{"formula": "Li2VBiO6", "sg": "R3", "xc": "HSE06 hybrid DFT", "calculated direct band gap [eV]": 2.454}
{"formula": "trigonal MgGe2ZrO5", "sg": "P3m1", "xc": "DFT-LDA", "calculated direct band gap [eV]": 1.112}
{"formula": "trigonal MgZn2S2Se", "sg": "P3m1", "case": "+3% biaxial strain in the (0001) plane", "xc": "revPBE", "calculated direct band gap [eV]": 1.565}
{"formula": "hexagonal InGaS2", "sg": "P6_3mc", "case": "on the lattice of InGaSe2", "xc": "HSEsol", "calculated direct band gap [eV]": 1.261}
{"formula": "monoclinic In3P2As", "sg": "Cm", "xc": "HSE06@PBE", "calculated direct band gap [eV]": 0.906}
{"formula": "Zn3SSeTe", "sg": "P3m1", "case": "+1.5% biaxial strain in the (0001) plane, other dimensions held", "xc": "GW (G0W0 from PBE)", "calculated direct band gap [eV]": 0.821}
{"formula": "tetragonal CdSc2S4", "sg": "I-4", "measured": "CdSc2S4 (spinel, Fd-3m): band gap 2.3 eV", "xc": "DFT (PBE)", "calculated direct band gap [eV]": 2.738}
{"formula": "GaAlN2", "sg": "P4/mmm", "xc": "GW (G0W0 from PBE)", "calculated direct band gap [eV]": 2.905}